Calculated properties

compound	symmetry	method	remark	net magnetic moment [μB/atom]
TiSrTeO6	P312, no. 149	r²SCAN+rVV10	-	0.00
Hf2N2S	P63/mmc	r2SCAN meta-GGA	-	0.00
GdSr2NaO4	Cmmm, no. 65	r2SCAN meta-GGA	-	0.00
SiNI	Pca21, no. 29	r²SCAN+D4	-	0.00
In3AuPt2Mg3	P-62m, no. 189	r2SCAN meta-GGA	-	0.00
delafossite ScAgO2	-	r2SCAN meta-GGA	-	0.00
Zr2Sb	I4/mmm	r2SCAN meta-GGA	-	0.00
CuRuCsAs2	I-4m2, no. 119	r²SCAN+rVV10	-	0.00
In2K2Rb2O3	P-1, no. 2	optB86b-vdW	-	0.00
Ba3Y2O5Se	Pmm2	r2SCAN meta-GGA	-	0.00
PbCs2Br4	I4/mmm, no. 139	r2SCAN meta-GGA	-	0.00
RhMgSi	Pnma, no. 62	r2SCAN meta-GGA	-	0.00
KTl2InCl4	Fmm2	r²SCAN+rVV10	-	0.00
SnCl2	P4/nmm, no. 129	HSE06+D3	-	0.00
MoRuAs2	P21/m	r2SCAN meta-GGA	-	0.00
Ru2YP2	I4/mmm, no. 139	DFT-LDA	-	0.00
Li4Al4Si4H	R3m	r2SCAN meta-GGA	the magnetic order is undecided	0.06
DyCuSi3	I4mm	r2SCAN meta-GGA	4f moments left out	0.00
Li3AlSiO5	Pna21	r2SCAN meta-GGA	-	0.00
FeLaNaH6	F-43m, no. 216	r2SCAN meta-GGA	-	0.00
BaNiAs	Cmce	DFT (PBEsol)	-	0.00
CdAuPt2	R-3m, no. 166	DFT (PBE)	-	0.00
Ag2CoZr2	I4/mmm, no. 139	r2SCAN meta-GGA	-	0.00
UZnBa2O6	Fm-3m, no. 225	r²SCAN+rVV10	-	0.00
GaMgTlS4	I-4, no. 82	r²SCAN+rVV10	-	0.00
NiCuBa2N2	P21/m, no. 11	r2SCAN meta-GGA	-	0.00
NiBeF6	P1, no. 1	r²SCAN+rVV10	-	0.00
Sr3P6O6N8	P-3, no. 147	r2SCAN meta-GGA	-	0.00
AlV2B5	R-3m, no. 166	r2SCAN meta-GGA	-	0.00
LiLa2CCl2	P-3m1	r2SCAN meta-GGA	-	0.00
CuSbF6	R-3, no. 148	r2SCAN meta-GGA	-	0.00
InZnCu3Sc	R3m, no. 160	r2SCAN meta-GGA	-	0.00